Simulation summary

* cubic PdAl (space group P213), Mo_Al, 1 of 16 replaced: TM density of states within about 0.4 eV of the Fermi level 0.313 states/eV per atom
* hexagonal Sc4InGaN2 (space group P-6m2), neutral Ga_N, 32-atom simulation cell: r²SCAN mean outward shift of the defect site's first shell of neighbours 0.213 Å, largest shift of a host atom 0.235 Å
* tetragonal TaVMo6 (space group P4/mmm), neutral vanadium on the molybdenum site (site 2 of 3), 32-atom simulation cell: r²SCAN mean outward shift of the defect site's first shell of neighbours -0.008 Å, largest shift of a host atom 0.016 Å
* HfZrPdS6 (space group P1): r²SCAN (remark: doubtful: it includes the strain energy of another functional's geometry) energy of mixing from Zr2PdS6 and Hf2PdS6 in the P-1 structure -0.241 meV/atom
* tetragonal AgSn(100) slab (space group I4/m), 15.9 Å slab: r²SCAN surface energy 0.58 J/m²
* SrH4N2 (space group I41/amd), (110) surface, 7.7 Å film: PBEsol electron affinity 1.83 eV
* trigonal Sn2BO3Cl (space group P321): MGGAC electron effective mass 1.01 electron masses
* Pt2CuIn4 (space group R-3m), (10-11) surface, 11.0 Å film: r²SCAN density of states within about 0.2 eV of the Fermi level 0.386 states/eV per atom
* InGa2Al2Sb5 (space group Cm), (010) surface, 8.8 Å film: HISS electron affinity 3.84 eV
* M-type gadolinium tantalate (space group C2/c), Ir_Ta, 1 of 4 replaced: HSE06 calculated gap between filled and empty levels 1.534 eV, net spin moment of the cell 30 μB, largest spin moment on one atom 6.943 μB
* cubic BaSiF6 (barium fluorosilicate) (space group Fm-3m), (110)-oriented surface, 6.0 Å slab: r²SCAN+D4 ionization energy 8.22 eV
* tetragonal ScZr4Cu(110) slab (space group P4/mmm), 6.7 Å slab: r²SCAN+SOC (remark: doubtful: it includes the strain energy of another functional's geometry) surface energy 1.58 J/m²
* hexagonal PtNi2Cu3(11-20) slab (space group P-6m2), 7.7 Å slab: r²SCAN density of states within about 0.2 eV of the Fermi level 0.723 states/eV per atom, spin polarisation near the Fermi level -46.36 %, largest spin moment on one atom 0.765 μB
* Na4H8InBO8Cl2 (space group P-4m2): PBEsol energy of mixing from Na2H4BO4Cl and Na2H4InO4Cl in the P4/nmm structure -0.083 meV/atom
* hexagonal Ni2Si3 (space group P63/mmc), Al_Ni, 1 of 12 replaced: SevenNet-l3i5 (machine-learned potential) substitution energy 1.67 eV
* half-Heusler LiMgBi (space group F-43m): PBEsol longitudinal speed of sound in a polycrystal 3.516 km/s, transverse speed of sound in a polycrystal 2.088 km/s, elastic Debye temperature 233.5 K